Calculated properties

An O atom (neighbours In at 2.13 Å (which has 6 O), In at 2.13 Å (5 O), In at 2.21 Å (6 O), In at 2.31 Å (5 O); 2.99 Å from the defect) at an O vacancy holding one H (charge +1; as H on metal; the missing O was bonded to 4 In; nearest metals In at 2.2 Å, In at 2.2 Å, In at 2.4 Å, In at 2.6 Å and In at 3.6 Å) in amorphous-phase In₂O₃ was studied in HSE06 ΔSCF on r²SCAN geometries (remark: not checked against measurements; a learned potential made the glass; includes a lasting rearrangement of the glass; without the cell's charged background, about 0.2 eV higher per unit of positive charge), where its core-level O 1s binding-energy shift (relative to its element's mean in the defect-free film) equals -0.07 eV.

An O atom (bonded to 2 Si at 1.61 to 1.64 Å with an angle of 166°; 1.6 Å from the defect's centre; 0.3 Å into the amorphous SiO2 from the interface) at a Si dangling bond (backed by two Si and one O) (charge 0; spin moment 1 μB; 0.8 Å into the Si from the interface) in a stack of (001)Si/SiO₂ structure (model no. 3) was studied in HSE06 ΔSCF (remark: atoms' shifts narrowly missed their lab check; one small model of the interface; the mean of any spin-split line), where its core-level O 1s binding-energy shift (relative to the mean line inside the amorphous SiO2 without the defect) equals -1.04 eV.

Within r²SCAN ΔSCF, an O atom (neighbours Ga at 1.82 Å (which has 4 O), Zn at 2.09 Å (5 O), In at 2.15 Å (4 O); 3.84 Å from the defect) at interstitial H (charge -1; as H on metal; nearest metals In at 1.9 Å, In at 2.1 Å, Ga at 3.1 Å, Zn at 3.3 Å and Zn at 3.5 Å) in amorphous InGaZnO4 of low density (5.24 g/cm³) (remark: not checked against measurements; a learned potential made the glass; usually not the lowest form at this charge; without the cell's charged background, about 0.2 eV higher per unit of positive charge) is found to have a core-level O 1s binding-energy shift (relative to its element's mean in the defect-free film) of -0.46 eV.

Within r²SCAN ΔSCF, an O atom (neighbours Zn at 1.93 Å (which has 4 O), In at 2.07 Å (5 O), In at 2.16 Å (5 O); 2.56 Å from the defect) at interstitial H (charge -1; as H on metal; nearest metals In at 1.9 Å, Zn at 2.0 Å, In at 2.0 Å, Ga at 3.2 Å and In at 3.5 Å) in amorphous mixed oxide of indium, gallium and zinc in the atomic proportions 4:1:1 (remark: not checked against measurements; a learned potential made the glass; usually not the lowest form at this charge; without the cell's charged background, about 0.2 eV higher per unit of positive charge) is found to have a core-level O 1s binding-energy shift (relative to its element's mean in the defect-free film) of -0.81 eV.

Within r²SCAN ΔSCF, an O atom (neighbours Zn at 1.94 Å (which has 4 O), Zn at 2.00 Å (5 O), Zn at 2.01 Å (5 O), In at 2.13 Å (5 O); 3.88 Å from the defect) at interstitial H (charge -1; as H on metal; nearest metals In at 1.7 Å, In at 2.1 Å, Zn at 2.9 Å, Ga at 3.0 Å and In at 3.1 Å) in amorphous mixed oxide of indium, gallium and zinc in the atomic proportions 4:2:3 (remark: not checked against measurements; a learned potential made the glass; usually not the lowest form at this charge; without the cell's charged background, about 0.2 eV higher per unit of positive charge) is found to have a core-level O 1s binding-energy shift (relative to its element's mean in the defect-free film) of -0.70 eV.

An O atom (neighbours Ga at 1.85 Å (which has 4 O), Zn at 1.98 Å (4 O), Zn at 2.00 Å (4 O), Zn at 2.31 Å (4 O); 3.37 Å from the defect) at an O vacancy holding one H (charge +1; as H on metal; the missing O was bonded to 2 Ga and 1 Zn; nearest metals Ga at 1.8 Å, Zn at 1.9 Å, Zn at 2.5 Å, Ga at 3.2 Å and Zn at 3.6 Å) in Ga-Zn-O in the amorphous phase (Ga:Zn at. ratio 1:2) was studied in HSE06 ΔSCF on r²SCAN geometries (remark: not checked against measurements; a learned potential made the glass; includes a lasting rearrangement of the glass; without the cell's charged background, about 0.2 eV higher per unit of positive charge), where its core-level O 1s binding-energy shift (relative to its element's mean in the defect-free film) equals 0.53 eV.

A Mg_Ti center in anatase (TiO₂) (charge -2, atom: O with 2 Ti at 1.86 to 1.87 Å and 1 Mg at 2.10 Å, 2.1 Å from the defect) was studied in PBEsol ΔSCF on r²SCAN geometries (remark: such values missed their lab check), where its core-level O 1s binding-energy shift (relative to the perfect crystal) equals -0.40 eV.

Within PBEsol ΔSCF on r²SCAN+rVV10 geometries, an O atom (in a molecule with no bond to the surface; bonded to H and C; donating an H bond to O) of intact adsorbed HCOOH on α-cristobalite SiO₂(101) surface with 4.9 single silanol groups per nm² (surface concentration Γ = 0.61 nm⁻²) (remark: not checked against measurements) is found to have a core-level O 1s binding-energy shift (relative to O bonded to H and C in gaseous HCOOH) of -0.87 eV.

An O atom (bonded to 1 H at 0.97 Å and 2 Hf at 2.10 to 2.17 Å; bonded to the added H; 1.1 Å into the amorphous HfO2 from the interface) at interstitial H (charge +1; 0.2 Å into the amorphous HfO2 from the interface) in a stack of a-HfO₂-coated MoS₂ monolayer was studied in r²SCAN ΔSCF on HSE06+D3(BJ) geometries (remark: atoms' shifts narrowly missed their lab check; one small model of the interface), where its core-level O 1s binding-energy shift (relative to the same atom without the defect) equals 2.62 eV.

Within PBEsol ΔSCF on HSE06 geometries, an added O atom (bonded to 2 Si at 1.60 to 1.66 Å with an angle of 130°; 4.1 Å into the amorphous SiO2 from the interface) at interstitial O (charge -2; 4.1 Å into the amorphous SiO2 from the interface) in a stack of orthorhombic HfO₂(100) film on an amorphous SiO₂ substrate (remark: atoms' shifts narrowly missed their lab check; one small model of the interface; atoms move off their sites; includes this model's interface dipole; not converged with the cell's size) is found to have a core-level O 1s binding-energy shift (relative to the mean line inside the orthorhombic HfO2 without the defect) of 0.14 eV and an initial-state part of the O 1s shift (relative to the mean line inside the orthorhombic HfO2 without the defect) of -1.42 eV.

Within HSE06 ΔSCF on r²SCAN+rVV10 geometries, an O atom (in C8H10O2Ru; bonded to C; one of 2 alike) of the adsorbed product of the step Ru(dmbd)(CO)3 → Ru(dmbd)(CO)2* + CO (dmbd = 2,3-dimethylbutadiene) on hydroxylated α-Al2O3(0001), with 15.3 bridging OH per nm² (coverage 0.73 per nm²) (remark: not checked against measurements; the product may have lower forms) is found to have a core-level O 1s binding-energy shift (relative to O bonded to C in gaseous Ru(dmbd)(CO)3) of -1.45 eV.

Within PBEsol ΔSCF on HSE06 geometries, an O atom (bonded to 1 Si at 1.59 Å and 1 Hf at 1.99 Å with an angle of 140°; 2.5 Å into the amorphous SiO2 from the SiO2/HfO2 interface nearest the channel's lower face) in a stack of lanthanum-doped HfO₂/SiO₂ on (001) silicon (remark: atoms' shifts narrowly missed their lab check; one small model of the interface) is found to have a core-level O 1s binding-energy shift (relative to the mean line inside the amorphous SiO2 on the channel's upper face) of -1.64 eV, an initial-state part of the O 1s shift (relative to the mean line inside the amorphous SiO2 on the channel's upper face) of -1.08 eV and a final-state (screening) part of the O 1s shift (relative to the mean line inside the amorphous SiO2 on the channel's upper face) of -0.56 eV.

Within HSE06 ΔSCF on r²SCAN geometries, C on Ge's site next to interstitial O in diamond-cubic Ge in Fd-3m (at the measured lattice, charge 0, atom: O with 2 Ge at 1.77 to 1.80 Å, part of the defect) (remark: such values missed their lab check; one k-point can split like atoms by about 0.3 eV) is found to have a core-level O 1s binding-energy shift (relative to interstitial O at charge 0) of 0.10 eV.

The (Zr_Hf + Oᵢ) complex in m-HfO₂ (charge -2, atom: O with 1 Zr at 2.08 Å, 2 Hf at 2.11 to 2.17 Å and 6 O at 2.34 to 2.70 Å, part of the defect) was studied in PBEsol ΔSCF on r²SCAN geometries (remark: such values missed their lab check), where its core-level O 1s binding-energy shift (relative to the mean over O's sites in the perfect crystal) equals -1.44 eV.

Within r²SCAN ΔSCF, an O atom (neighbours Ga at 1.92 Å (which has 5 O), Ga at 1.94 Å (5 O), Zn at 2.03 Å (4 O), In at 2.43 Å (6 O)) in amorphous mixed oxide of indium, gallium and zinc in the atomic proportions 2:3:1 (no defects, quench #1) (remark: not checked against measurements; a learned potential made the glass) is found to have a core-level O 1s binding-energy shift (relative to its element's mean in the defect-free film) of 0.00 eV.

An O atom (bonded to 3 Al at 1.78 to 1.84 Å; 5.9 Å into the amorphous Al2O3 from the interface at the Si face (0001) of 4H-SiC) in a stack of Al2O3 on 4H-SiC(0001) was studied in r²SCAN ΔSCF on HSE06 geometries (remark: atoms' shifts narrowly missed their lab check; one small model of the interface), where its core-level O 1s binding-energy shift (relative to the mean line inside the amorphous Al2O3) equals -0.16 eV.